| Formula | Case | Functional | Remark | Bond distance of the new Hf-Si bond in the final state [angstrom] | Bond distance of the new Cl-Si bond in the final state [angstrom] |
|---|---|---|---|---|---|
| Si0.5Ge0.5(100), with OH on each dimer's Si and H on its Ge, on alternate sides of the row | reaction HfCl4 → HfCl3* + Cl* (opening one of the surface's Si-Si bonds), 1.22 nm² cell | r²SCAN+rVV10 | one random arrangement of the alloy | 2.61 | 2.13 |